Within rev-vdW-DF2, CH2NH2(a) → CH2(a) + NH2(a) at the Al-terminated Al3Ta(110) surface (remark: this method missed its lab check) is found to have an activation barrier from the adsorbed reactant of 1.55 eV.
initially bare bixbyite Y2O3(111), after replacing 4.6 O per nm² by 2 Cl each (1.94 nm² cell) was studied in rev-vdW-DF2//r2SCAN+rVV10 (remark: a rebuilt layer, which a real surface needn't reach), where its shift of the vacuum level from the unmodified surface (against the potential deep in the slab) equals 1.18 eV.
Bi2Te3-type indium(III) telluride (R-3m) (r2SCAN lattice parameters and atomic positions) was studied in LAK + Boltzmann transport with a constant mean free path (remark: not checked against measurements; without dispersion, so weakly bound layers or chains may lie too far apart), where its transverse orbital magnetoresistance Δρ/ρ (averaged over three axes, with field times mean free path at 100 T nm) equals 1.6 %, its transverse orbital magnetoresistance Δρ/ρ (averaged over three axes, with field times mean free path at 1000 T nm) equals 89 %, its longitudinal orbital magnetoresistance Δρ/ρ (averaged over three axes, with field times mean free path at 100 T nm) equals 0.49 % and its longitudinal orbital magnetoresistance Δρ/ρ (averaged over three axes, with field times mean free path at 1000 T nm) equals 15 %.
the aqueous cleavage of the Si-N bond of Si(OH)2-NH in the ring Si(OH)2NH(SiH2NH) (a cluster model of silicon nitride) by water (3 additional explicit water molecules, pure water, associative mechanism) was studied in r2SCAN-D4/SMD//B3LYP-D4 (remark: this method missed its lab check), where its Gibbs energy of the reactant complex relative to the separated reactants (25 °C) equals 6.8 kJ/mol, its Gibbs energy of the first transition state relative to the separated reactants (Si-O forms, 25 °C) equals 34.0 kJ/mol, its Gibbs energy of the intermediate relative to the separated reactants (adduct, 25 °C) equals 22.0 kJ/mol and its Gibbs energy of the product complex relative to the separated reactants (25 °C) equals -102.3 kJ/mol.
The reaction InMe3 → InMe2* + Me* (InMe3 = trimethylindium) at a full inhibitor layer of aniline (bound by aniline → C6H6N* + ½ H2; 2.6 per nm²) on bare molybdenum(110) (1.54 nm² periodic slab, gas held at 10 Pa) was studied in transition-state theory on r2SCAN+rVV10 (remark: not checked against measurements; an unconfirmed saddle; the product can fall back, so it assumes a further step that takes 1 s; with estimated vibrations), where its log10 of the net rate per site in s⁻¹, ignoring competing reactions (150 °C) equals -26.7, its log10 of the net rate per site in s⁻¹, ignoring competing reactions (250 °C) equals -24.4 and its log10 of the net rate per site in s⁻¹, ignoring competing reactions (350 °C) equals -22.8.
Within HSE06 on r2SCAN geometries, a Zn atom (neighbours O at 1.96, 1.96, 2.14, 2.25 and 2.45 Å; H at 2.00 Å; nearest metal Zn at 2.74 Å; 2.0 Å from the defect) at interstitial H (charge 0; as H on metal; nearest metals Zn at 1.7 Å, Zn at 2.0 Å, Zn at 2.2 Å, Zn at 2.7 Å and Zn at 2.8 Å) in indium zinc oxide (amorphous, 1 In per 3 Zn) (remark: a learned potential made the glass; the structure isn't a minimum in HSE06; this form is never the stable one in HSE06) is found to have a net s spin on the atom (in its PAW sphere) of -0.006 electrons, a net p spin on the atom (in its PAW sphere) of -0.001 electrons and a net d spin on the atom (in its PAW sphere) of 0.014 electrons.
Within HSE06 on r2SCAN geometries, an O atom (bonded to 3 Zn; to 4 Zn without the defect; 3.41 Å from the defect) at an O vacancy holding one H (charge +1; as H on metal; the missing O was bonded to 1 Ga and 3 Zn; nearest metals Ga at 1.8 Å, Zn at 1.9 Å, Zn at 2.4 Å, Zn at 3.0 Å and Zn at 3.2 Å) in gallium zinc oxide (amorphous, 1 Ga per 2 Zn) (remark: such values missed their lab check; a learned potential made the glass; the sign means little, as η is near 1) is found to have a quadrupole coupling C_Q of ¹⁷O of 3.45 MHz.
gaseous Sb(OH)2⁻ (anion of: dihydroxoantimony) was studied in ωB97M-V//ωB97X-D3(BJ), where its ground-state spin multiplicity equals 1.
Within r2SCAN-D4//ωB97X-D3(BJ), dissociative electron ionisation of an isolated VO(OH)3 molecule into VO(OH)2⁺, neutral OH and 2 outgoing electrons (remark: not checked against measurements) is found to have a thermochemical threshold energy at 0 K of 12.85 eV.
the Ru(NH2) + F⁺ + 2e⁻ channel in the electron ionization of gas-phase RuF(NH2) was studied in B2GP-PLYP-D3(BJ)//ωB97X-D3(BJ) (remark: not checked against measurements), where its thermochemical threshold energy at 0 K equals 22.36 eV.
Within rev-vdW-DF2//r2SCAN+rVV10, the reaction pyridine → C5H4N* + H* (by C-H scission) on TiN(111), with a full layer of O in the places of the next N, and H on one O in three (0.93 nm² cell) (remark: not checked against measurements) is found to have a reaction energy (from the separated reactants to the adsorbed products) of 0.93 eV.
Within G₀W₀@r2SCAN + r2SCAN relaxation energies, interstitial Pt in β-Ga2O3 (C2/m) (remark: a lower state may be missing; spin-orbit coupling matters here, and is left out; less sure for a partly filled d or f shell; an unsure finite-size correction; the host's gap may be too narrow; not converged with the cell's size; not checked against measurements) is found to have a transition level above valence band (+4/+2) of 1.79 eV.